At the HSE06 level, an In-on-Hf substitution in ZrHfO₄ [Cmmm] shows a displacement of the In atom from the lattice site (charge +1) of 0.20 Å.